r²SCAN+rVV10 run on AlB2-type hafnium diboride (P6/mmm, no. 191) finished: near-Fermi-level density of states (DOS, window half-width ≈ 0.4 eV) = 0.096 states/eV per atom
PBEsol+SOC run on Zr₃MoS₄Se₂Te₂ (P1, no. 1) finished: near-Fermi-level density of states (DOS, window half-width ≈ 0.4 eV) = 0.554 states/eV per atom, maximum atom-resolved spin moment = 0.855 μB, magnitude of the largest atomic orbital magnetic moment = 0.010 μB
HSE06 run on Ge₅C (P2₁, no. 4) finished: near-Fermi-level density of states (DOS, window half-width ≈ 0.4 eV) = 0.144 states/eV per atom
rVV10 run on La₂AsBr₂ (C2/m, no. 12) finished: near-Fermi-level density of states (DOS, window half-width ≈ 0.4 eV) = 0.379 states/eV per atom, ω_max(Γ) of the simulation cell = 184.2 cm^-1
HSE12 run on Fe3GaZn2 (P6/mmm), on the lattice of Fe3GaSn2 finished: near-Fermi-level density of states (DOS, window half-width ≈ 0.4 eV) = 0.383 states/eV per atom, maximum atom-resolved spin moment = 3.083 μB
PBEsol run on TaTiSi₄ (F222, no. 22) finished: near-Fermi-level density of states (DOS, window half-width ≈ 0.4 eV) = 0.283 states/eV per atom, ω_max(Γ) of the simulation cell = 428.7 cm^-1, mixing enthalpy with respect to Fddd TiSi₂ and Fddd TaSi₂ = -19.79 meV/atom
HSEsol run on Mn₆Bi₃SeS₂ (C2/m, no. 12) finished: near-Fermi-level density of states (DOS, window half-width ≈ 0.4 eV) = 0.202 states/eV per atom, spin polarisation of the electronic states near the Fermi level = 4.94 %, maximum atom-resolved spin moment = 4.531 μB, mixing enthalpy with respect to R3̄m Mn₂BiS and R3̄m Mn₂BiSe = 2.347 meV/atom
r²SCAN-L run on CrAu5 (Cmmm), -0.75% biaxial strain in the (001) plane finished: near-Fermi-level density of states (DOS, window half-width ≈ 0.4 eV) = 0.349 states/eV per atom, maximum atom-resolved spin moment = 3.805 μB
r2SCAN run on Zr2FeAl3 (R-3m) finished: near-Fermi-level density of states (DOS, window half-width ≈ 0.4 eV) = 0.710 states/eV per atom, spin polarisation of the electronic states near the Fermi level = 5.41 %, maximum atom-resolved spin moment = 2.635 μB
r²SCAN+SOC run on WTe₃Se₈ (R3̄m, no. 166), P = 4 GPa finished: near-Fermi-level density of states (DOS, window half-width ≈ 0.4 eV) = 0.362 states/eV per atom
PBEsol run on Hf₃Rh₆Zn₂Ga (Immm, no. 71) finished: near-Fermi-level density of states (DOS, window half-width ≈ 0.4 eV) = 0.456 states/eV per atom
PBEsol run on MoCo (Pmma, no. 51) finished: near-Fermi-level density of states (DOS, window half-width ≈ 0.4 eV) = 0.984 states/eV per atom
rev-vdW-DF2 run on CoTe (P63/mmc) finished: near-Fermi-level density of states (DOS, window half-width ≈ 0.4 eV) = 0.884 states/eV per atom
optB86b-vdW run on MnP-type zirconium monotelluride (Pnma, no. 62) finished: near-Fermi-level density of states (DOS, window half-width ≈ 0.4 eV) = 0.491 states/eV per atom
optB86b-vdW run on Nb₂TiSnS₈ (P1̄, no. 2) finished: near-Fermi-level density of states (DOS, window half-width ≈ 0.4 eV) = 0.433 states/eV per atom
r²SCAN+SOC run on Ag₄AuSn (C2, no. 5) finished: near-Fermi-level density of states (DOS, window half-width ≈ 0.4 eV) = 0.254 states/eV per atom
HSE06 run on Rh₃NiAl₂ (P4/mmm, no. 123) finished: near-Fermi-level density of states (DOS, window half-width ≈ 0.4 eV) = 0.285 states/eV per atom, spin polarisation of the electronic states near the Fermi level = -47.84 %, maximum atom-resolved spin moment = 1.278 μB
vdW-DF2 run on Tl₂O₂FI (Pmm2, no. 25) finished: near-Fermi-level density of states (DOS, window half-width ≈ 0.4 eV) = 0.241 states/eV per atom
r2SCAN run on SrCa₃Rh₆Zn₂ (R3m, no. 160) finished: near-Fermi-level density of states (DOS, window half-width ≈ 0.4 eV) = 0.793 states/eV per atom, ω_max(Γ) of the simulation cell = 246.3 cm^-1, mixing enthalpy with respect to R3̄m Sr₂Rh₃Zn and R3̄m Ca₂Rh₃Zn = 5.373 meV/atom
HSE03 run on HfZrCr₂Mo₂ (Imm2, no. 44) finished: near-Fermi-level density of states (DOS, window half-width ≈ 0.4 eV) = 0.542 states/eV per atom, Voigt–Reuss–Hill shear modulus = 63.33 GPa, Young's modulus (Voigt–Reuss–Hill average) = 172.1 GPa, ω_max(Γ) of the simulation cell = 332.9 cm^-1, Hill-averaged Poisson ratio = 0.359, longitudinal acoustic velocity (polycrystalline average) = 5.474 km s⁻¹
PBEsol+D3(BJ) run on Mg₆Ga₃Si₂Ge (C2, no. 5), (001) in-plane biaxial strain of -1.6% finished: near-Fermi-level density of states (DOS, window half-width ≈ 0.4 eV) = 0.222 states/eV per atom
HSE06 run on MgCdSc₈Zr₂ (I4/mmm, no. 139) finished: near-Fermi-level density of states (DOS, window half-width ≈ 0.4 eV) = 1.035 states/eV per atom, ω_max(Γ) of the simulation cell = 265.1 cm^-1, mixing enthalpy with respect to P4/mmm MgSc₄Zr and P4/mmm CdSc₄Zr = -5.778 meV/atom
PBEsol run on zirconium dialuminide (P6/mmm, no. 191) finished: near-Fermi-level density of states (DOS, window half-width ≈ 0.4 eV) = 0.467 states/eV per atom, ω_max(Γ) of the simulation cell = 413.3 cm^-1
LDA run on Pt₂CuGa (Fmmm, no. 69) finished: near-Fermi-level density of states (DOS, window half-width ≈ 0.4 eV) = 0.253 states/eV per atom
r2SCAN run on Ni₄InSn₇ (Amm2, no. 38) finished: near-Fermi-level density of states (DOS, window half-width ≈ 0.4 eV) = 0.409 states/eV per atom, ω_max(Γ) of the simulation cell = 189.1 cm^-1
HSEsol+SOC run on Hf₂ZrTi₃N₆ (C2/m, no. 12), P = 9 GPa finished: near-Fermi-level density of states (DOS, window half-width ≈ 0.4 eV) = 0.295 states/eV per atom
r²SCAN-L run on Mg₃Zn₃GeSe₈ (C2/m, no. 12) finished: near-Fermi-level density of states (DOS, window half-width ≈ 0.4 eV) = 0.253 states/eV per atom
HSE06 run on MnFe₂Al₃ (Cmmm, no. 65) finished: near-Fermi-level density of states (DOS, window half-width ≈ 0.4 eV) = 0.339 states/eV per atom, spin polarisation of the electronic states near the Fermi level = -29.13 %, maximum atom-resolved spin moment = 4.105 μB
r2SCAN run on Pt₈Ag (I4/mmm, no. 139) finished: near-Fermi-level density of states (DOS, window half-width ≈ 0.4 eV) = 1.312 states/eV per atom
r2SCAN run on WC-type zirconium monosulfide finished: near-Fermi-level density of states (DOS, window half-width ≈ 0.4 eV) = 0.156 states/eV per atom
PBEsol run on RhCu3Ag (Cm) finished: near-Fermi-level density of states (DOS, window half-width ≈ 0.4 eV) = 0.654 states/eV per atom, Voigt–Reuss–Hill shear modulus = 48.72 GPa, Young's modulus (Voigt–Reuss–Hill average) = 133.6 GPa, ω_max(Γ) of the simulation cell = 224.9 cm^-1, mixing enthalpy with respect to I4/m RhCu₄ and I4/m RhAg₄ = 55.13 meV/atom, Hill-averaged Poisson ratio = 0.371
LDA run on Ta₂ZrN₃ (P6̄2c, no. 190) finished: near-Fermi-level density of states (DOS, window half-width ≈ 0.4 eV) = 0.259 states/eV per atom